DFT results

rutile SnO2 (P42/mnm), N on O's site next to Sb on Sn's site, in its lowest form at each charge; DD-r²SCAN (remark: not checked against measurements); lowest eigenvalue of the elastic dipole tensor in charge state 0 (positive for lattice expansion): -1.2 eV; median of the three elastic dipole tensor eigenvalues for the defect with charge 0 (positive when the crystal tends to expand): -1.2 eV; elastic dipole tensor, max. principal value (q = 0, > 0 for expansion): 0.0 eV
otherwise H-covered Si(001)-2×1, band of the symmetric Ge-H stretch of GeH2 bonded to two Ge (one mode per cell) at the reacting site after the step Ge2H6(g) → Ge2H5* + H* (at the two atoms of one dimer (bare Ge and bare Ge)), 2.4 nm² cell; rev-vdW-DF2 (remark: not checked against measurements; the product may have lower forms); IR band intensity per simulation cell (electric field along the surface normal): 19 km/mol
a-In-Zn-O (cation ratio In:Zn = 1:3), O atom (bonded to 1 In and 3 Zn; 3.69 Å from the defect) at interstitial H (charge -1; as a hydroxyl; nearest metals Zn at 2.2 Å, Zn at 2.4 Å, Zn at 2.5 Å, Zn at 2.5 Å and Zn at 2.6 Å); HSE06 on r²SCAN geometries (remark: such values missed their lab check; a learned potential made the glass; it may ionize in a larger cell; metals trap two of the electrons, and in HSE06 such forms are almost never as stable as charge +1); electric quadrupole coupling constant C_Q of the O-17 nucleus: -1.03 MHz
monoclinic hafnium dioxide (P21/c), Cu_i-Sc_Hf complex, charge -1, spin 1/2, about C1 symmetry, nucleus: Hf with 7 O at 2.09 to 2.30 Å and 1 Cu at 2.58 Å, 2.58 Å from the atom with the most spin; DD-PBE0 on HSE06 geometries (remark: hardly checked against measurements for such a metal; this charge is never the stable one; the orbital term is left out, and may be large; the isotropic part lacks core polarization); isotropic component of the ¹⁷⁷Hf hyperfine tensor: 29.6 MHz; ¹⁷⁷Hf dipolar HFC A_dip (A∥ = A_iso + 2A_dip): 8.60 MHz